Calculated properties

LaBr2Cl in Pm / PW91 / theoretical largest E_g near the Fermi energy 3.170 eV / theoretical occupied-unoccupied gap 3.170 eV
CoCO3 in R-3c, Cu substituting for Co, 1 in 8 / PBEsol (remark: doubtful: the moment doesn't fit the electron count, so bands are partly filled on this k-mesh) / theoretical largest E_g near the Fermi energy 0.941 eV / theoretical occupied-unoccupied gap 0.000 eV
monoclinic InGaPAs in Cm / r²SCAN / theoretical largest E_g near the Fermi energy 0.941 eV / theoretical occupied-unoccupied gap 0.941 eV
InS, phosphorus atom occupying a sulfur lattice site (PS) in a sheet, with 5.56% phosphorus / HSE06 / theoretical largest E_g near the Fermi energy 1.311 eV / theoretical occupied-unoccupied gap 1.084 eV / net spin magnetisation per cell 1 Bohr magnetons / largest atomic spin magnetic moment 0.287 Bohr magnetons
B-type Y2O3, neutral oxygen vacancy (VO) (site 3 of 5), 30-site supercell / r²SCAN / theoretical largest E_g near the Fermi energy 3.018 eV / theoretical occupied-unoccupied gap 1.260 eV [measured: undoped Y2O3 (Ia-3): band gap = 5.8 eV]
monoclinic ordered Sn0.25Si0.75O2 in P2/m / r²SCAN / theoretical largest E_g near the Fermi energy 3.481 eV / theoretical occupied-unoccupied gap 3.481 eV
Ca3PbF8 in Cmmm / HSE06@PBE / theoretical largest E_g near the Fermi energy 6.478 eV / theoretical occupied-unoccupied gap 6.478 eV
wurtzite ZnS in P63mc, neutral zinc vacancy (VZn), 36-site supercell / PBE0 (remark: doubtful: the cell, or its vacuum, may be too small for this result) / theoretical largest E_g near the Fermi energy 2.794 eV / theoretical occupied-unoccupied gap 0.958 eV [measured: undoped ZnS (2H, P63mc): band gap = 3.91 eV (2 K, gap at Gamma)]
calcite-type InBO3 in R-3c, nitrogen atom occupying an oxygen lattice site (NO), with 16.7% nitrogen / r²SCAN / theoretical largest E_g near the Fermi energy 1.585 eV / theoretical occupied-unoccupied gap 1.585 eV [measured: undoped InBO3 (calcite type, R-3c): band gap = 5.3 eV (powder)]
trigonal Hf2ZrSe6 in P-3m1 / PBE / theoretical largest E_g near the Fermi energy 0.222 eV / theoretical occupied-unoccupied gap 0.222 eV
monoclinic LiNaAg2O2 in C2/c, neutral sodium on the lithium site (NaLi), 24-site supercell / HSE06@PBE / theoretical largest E_g near the Fermi energy 2.083 eV / theoretical occupied-unoccupied gap 2.083 eV
cubic KTaO3, neutral oxygen vacancy (VO), 40-site supercell / PBE / theoretical largest E_g near the Fermi energy 1.817 eV / theoretical occupied-unoccupied gap 0.000 eV [measured: undoped KTaO3 (Pm-3m): band gap = 3.4 eV]
rhombohedral LiGaSe2 in R3m, neutral selenium vacancy (VSe) (next to 3 Ga and 1 Li), 28-site supercell / PBE / theoretical largest E_g near the Fermi energy 0.912 eV / theoretical occupied-unoccupied gap 0.912 eV [measured: undoped LiGaSe2 (Pna21): band gap = 3.34 eV (single crystal, 298 K)]
tetragonal ordered AlAs0.5Sb0.5 in P-4m2 / RPBE / theoretical largest E_g near the Fermi energy 0.813 eV / theoretical occupied-unoccupied gap 0.813 eV
monoclinic W3MoSe4Te4 in Cm / HSEsol / theoretical largest E_g near the Fermi energy 1.066 eV / theoretical occupied-unoccupied gap 1.066 eV
HfTi2Si3C6 in P31m / r²SCAN+rVV10 / theoretical largest E_g near the Fermi energy 1.321 eV / theoretical occupied-unoccupied gap 1.321 eV